Simulation summary

IrCl(CO)3 adsorbed on Ir(111) precovered with 11.6 Al per nm², 1.03 nm² cell by rev-vdW-DF2 (remark: the surface itself rearranges; an adsorbed state may be short-lived; it may split as it lands; the search may have missed a lower arrangement of the layer) => shortest Ir–Al bond length between adsorbate and surface 2.55 Å, shortest Cl–Al bond length between adsorbate and surface 2.25 Å, largest Ir-C bond length inside the adsorbate 1.94 Å, largest C-O bond length inside the adsorbate 1.16 Å, d_Ir–Cl of the adsorbed species 2.52 Å